When gaseous PH2(hmds) (name: (bis(trimethylsilyl)amino)phosphine) is calculated with ωB97M-V//ωB97X-D3(BJ), the energy change of the cation on relaxation from the neutral geometry is -1.26 eV.